{"compound": "surface step H₂O* + F* → HF* + OH* on an Ir(211) slab carrying 12.8 preadsorbed F atoms per nm²", "system": "slab area 1.09 × 10⁻¹⁴ cm² per cell", "method": "r2SCAN+rVV10//rev-vdW-DF2", "remark": "the same calculation in rev-vdW-DF2 missed its lab check on clean surfaces' barriers; the layer rearranges into a higher form than its reference, and a lower one may exist", "Ea relative to separately adsorbed reactants [eV]": 0.20}
{"compound": "Si₃H₈* + F* → SiH₃SiH₂SiH₂* + HF* on Si-terminated tetragonal MoSi₂(112) at a precoverage of 14.5 F/nm²", "system": "slab area 1.24 × 10⁻¹⁴ cm² per cell", "method": "RPBE//rev-vdW-DF2", "remark": "the surface itself rearranges; the layer rearranges into a lower form than its reference; the layer has a lower arrangement that the search missed; the barrier may be far too high, as the path may not begin at the reactant's lowest pose; the layer rearranges into a higher form than its reference, and a lower one may exist; may include a further rebuilding of the surface", "Ea relative to separately adsorbed reactants [eV]": 3.52}
{"compound": "surface step MoOF₄* + Si* → MoOF₃* + SiF* on an Mo(110) slab carrying 10.7 preadsorbed Si atoms per nm²", "system": "slab area 1.12 × 10⁻¹⁴ cm² per cell", "method": "RPBE//rev-vdW-DF2", "remark": "an adsorbed state may be short-lived; a lower path, on which other bonds change too, may exist; the barrier may be too low, as DFT didn't follow the whole path; DFT didn't follow the whole path", "Ea relative to separately adsorbed reactants [eV]": 0.54}
{"compound": "the reaction BF* + H* → HF* + B* on Pt(111)", "method": "r2SCAN+rVV10//rev-vdW-DF2", "remark": "the same calculation in rev-vdW-DF2 missed its lab check; the saddle is only one stage's, and another may be higher; DFT didn't follow the whole path", "Ea relative to separately adsorbed reactants [eV]": 2.50}
{"compound": "H₂O* + Cl* -> HCl* + OH* on Rh (100)", "method": "optB88-vdW//rev-vdW-DF2", "remark": "the same calculation in rev-vdW-DF2 missed its lab check; only an estimate, as no saddle converged; a reactant or product has no intact minimum", "Ea relative to separately adsorbed reactants [eV]": 1.68}
{"compound": "reaction Ru(dmbd)(CO)3* + O* → Ru(CH3C(CH2)C(CH2)CH2)(CO)3* + OH* on Ru(10-15)", "system": "dmbd: 2,3-dimethylbutadiene", "method": "r2SCAN+rVV10//rev-vdW-DF2", "remark": "the same calculation in rev-vdW-DF2 missed its lab check", "Ea relative to separately adsorbed reactants [eV]": 1.72}
{"compound": "reaction ZrI₄* + AlH₃* → AlH₃I* + ZrI₃* on D0₂₃-structured ZrAl₃(110) with Al termination", "method": "r2SCAN+rVV10//rev-vdW-DF2", "remark": "the same calculation in rev-vdW-DF2 missed its lab check", "Ea relative to separately adsorbed reactants [eV]": 0.89}
{"compound": "the reaction Ni(CH3CH(CH2)CH3)(tmeda)Cl* + H* → Ni(tmeda)Cl* + CH3CH(CH3)CH3* on Al-terminated NiAl(100)", "system": "tmeda: tetramethylethylenediamine", "method": "r2SCAN+rVV10//rev-vdW-DF2", "remark": "the same calculation in rev-vdW-DF2 missed its lab check; a lower path, on which other bonds change too, may exist; the barrier may be far too high, as the path may not begin at the reactant's lowest pose; only an estimate, as no saddle converged", "Ea relative to separately adsorbed reactants [eV]": 1.08}
{"compound": "the reaction HI* + O* → OH* + I* on Si-terminated Mo5Si3(110)", "method": "rev-vdW-DF2", "remark": "this method missed its lab check", "Ea relative to separately adsorbed reactants [eV]": 0.25}